Formula, System, Theory, Remark, Mean static electronic polarisability [Å³]
gaseous Sb2, name: diantimony, ωB97M-V without VV10//ωB97X-D3(BJ), not checked against measurements, 13.8